Q: What does r2SCAN give for LaAgZnF6 [P42nm]?
A: The formation energy is -3.00 eV per atom.

Task: estimate the r²SCAN+rVV10 result for triclinic C9H18B10 [P-1, no. 2].
Answer: nearest neighbours (C–H) 1.08 Å, nearest neighbours (H–B) 1.18 Å and nearest neighbours (C–C) 1.35 Å

Q: What does r²SCAN+rVV10 give for monoclinic La6BiP2S3 [C2/m, no. 12]?
A: The elastic constant (C46) is -11.2 GPa.

Task: estimate the r2SCAN result for Zr3Co2IrGa3 [P-62m].
Answer: mean interband ε2 from 800 to 2500 nm 22

Task: estimate the r2SCAN result for RbSrInO3 [Cmcm].
Answer: electrons per atom (filled shells, O 2p) 5.2 and band centre from the valence band top (filled shells, O 2p) -1.11 eV

Q: What does HSE06 give for triclinic C9H9BrN2O4 [P-1, no. 2]?
A: The computed band gap is 3.35 eV.

Task: estimate the r²SCAN+U result for orthorhombic BiCoO3 (bismuth cobaltite) [Pnma, no. 62].
Answer: field gradient Vzz (Bi) -19.6 ×10²¹ V/m², field gradient's asymmetry (Bi) 0.72, quadrupole coupling size (Bi) 200 MHz, highest NQR line (Bi) 31.8 MHz, field gradient Vzz (Co) 12.9 ×10²¹ V/m² and field gradient's asymmetry (Co) 0.22

Task: estimate the r2SCAN result for tetragonal MgTa2Rh3 [P4/mmm, no. 123].
Answer: absorption of a small sphere in water (400 to 700 nm) 14 μm²/μm³ and absorption of a small sphere in water (700 to 1350 nm) 5.3 μm²/μm³

Task: estimate the r²SCAN+rVV10 result for hexagonal InTe (indium monotelluride) [P63/mmc, no. 194].
Answer: plasma frequency 4.79 eV, rms Fermi velocity 9.19 ×10⁵ m/s, resistivity times mean free path 20.4 ×10⁻¹⁶ Ω m², lowest plasma frequency 4.13 eV, highest plasma frequency 5.91 eV and resistivity times mean free path along best axis 14.1 ×10⁻¹⁶ Ω m²

Q: What does r2SCAN give for orthorhombic NbMoRhIr [Pmmm, no. 47]?
A: The plasma frequency is 7.59 eV, the rms Fermi velocity is 6.75 ×10⁵ m/s, the resistivity times mean free path is 6.18 ×10⁻¹⁶ Ω m², the lowest plasma frequency is 7.56 eV, the highest plasma frequency is 7.61 eV and the resistivity times mean free path along best axis is 5.91 ×10⁻¹⁶ Ω m².

Task: estimate the r²SCAN+rVV10 result for trigonal Pd3V2S8 [P-3m1, no. 164].
Answer: gap slope with pressure -118 meV/GPa, computed gap slope with log volume 2.43 eV, computed least direct gap slope with log volume 1.11 eV and hydrostatic bulk modulus 20.5 GPa

Task: estimate the r2SCAN result for tetragonal La2Rh5Cu2In [P4/mbm, no. 127].
Answer: electrons per atom (filled shells, Cu 3d) 9.6, band centre from the Fermi level (filled shells, Cu 3d) -3.07 eV, electrons per atom (filled shells, In 5s) 1.1, band centre from the Fermi level (filled shells, In 5s) -5.92 eV, electrons per atom (filled shells, In 5p) 2.0 and band centre from the Fermi level (filled shells, In 5p) -2.67 eV